Calculated properties

Task: estimate the r2SCAN result for HfTi2NbO8 (Imm2, no. 44).
Answer: density 6.048 g/cm³, mean distance to the nearest neighbour 1.987 Å, lattice constant a 6.628 Å, lattice constant b 6.706 Å, lattice constant c 6.117 Å and mean distance from the Nb site to its 6 nearest neighbours 2.006 Å

Q: What does PBE give for Al3Ga3As4P2 (Cm, no. 8)?
A: The density is 3.983 g/cm³, the mean distance to the nearest neighbour is 2.418 Å, the lattice constant a is 6.930 Å, the lattice constant b is 12.00 Å, the lattice constant c is 6.931 Å and the β of the conventional cell is 109.5 °.

Task: estimate the PBE result for In3AlP2N2 (Amm2, no. 38).
Answer: density 4.976 g/cm³, mean distance to the nearest neighbour 2.211 Å, lattice constant a 3.727 Å, lattice constant b 7.717 Å, lattice constant c 10.71 Å and mean distance from the N site to its 4 nearest neighbours 2.200 Å

Task: estimate the PBE+D3(BJ) result for SrPbPI (Pmm2, no. 25).
Answer: density 4.349 g/cm³, mean distance to the nearest neighbour 2.880 Å, lattice constant a 4.249 Å, lattice constant b 4.826 Å, lattice constant c 8.430 Å and mean distance from the P site to its 4 nearest neighbours 2.814 Å

Task: estimate the PBEsol result for ZrTiSi4 (F222).
Answer: density 4.608 g/cm³, mean distance to the nearest neighbour 2.589 Å, lattice constant a 4.926 Å, lattice constant b 8.423 Å, lattice constant c 8.735 Å and mean distance from the Zr site to its 10 nearest neighbours 2.746 Å

Q: What does r2SCAN give for In3GaN4 (Pc, no. 7)?
A: The density is 6.737 g/cm³, the mean distance to the nearest neighbour is 2.053 Å, the lattice constant a is 5.595 Å, the lattice constant b is 6.936 Å, the lattice constant c is 5.973 Å and the β of the conventional cell is 90.03 °.

Task: estimate the r2SCAN result for BaCdOS (Cmcm, no. 63).
Answer: density 5.676 g/cm³, mean distance to the nearest neighbour 2.443 Å, lattice constant a 4.138 Å, lattice constant b 13.33 Å, lattice constant c 6.318 Å and mean distance from the Cd site to its 2 nearest neighbours 2.194 Å

In experiments on CsF (Fm-3m), the density is 4.627 g/cm³ (NaCl structure) and a = 6.014 Å (NaCl structure, 298 K).
Q: What does r2SCAN give for rock-salt CsF (Fm-3m)?
A: The density is 4.638 g/cm³, the mean distance to the nearest neighbour is 3.007 Å, the lattice constant a is 6.014 Å and the mean distance from the Cs site to its 6 nearest neighbours is 3.007 Å.

Task: estimate the PBEsol result for SbS2F (P4_2/mmc, no. 131).
Answer: density 3.075 g/cm³, mean distance to the nearest neighbour 2.391 Å, lattice constant a 4.721 Å, lattice constant c 9.928 Å and mean distance from the S site to its 2 nearest neighbours 2.421 Å

Experiment gives SnO2 (cassiterite, P42/mnm) a density of 6.99 g/cm³ (gem-quality mineral).
Task: estimate the PBEsol result for tin(IV) oxide (P2_1, no. 4).
Answer: density 3.838 g/cm³, mean distance to the nearest neighbour 1.940 Å, lattice constant a 5.404 Å, lattice constant b 9.525 Å, lattice constant c 5.734 Å and β of the conventional cell 117.9 °

Task: estimate the PBEsol result for InLiTe (Pnma, no. 62).
Answer: density 5.353 g/cm³, mean distance to the nearest neighbour 2.899 Å, lattice constant a 8.962 Å, lattice constant b 4.615 Å, lattice constant c 7.480 Å and mean distance from the In site to its 16 nearest neighbours 3.650 Å

Q: What does PBE+D3(BJ) give for In2TeSe (Cm, no. 8) (ordered Cm structure with 41% unlike-atom pairs)?
A: The density is 5.594 g/cm³, the mean distance to the nearest neighbour is 2.726 Å, the lattice constant a is 21.71 Å, the lattice constant b is 4.187 Å, the lattice constant c is 8.876 Å and the β of the conventional cell is 105.7 °.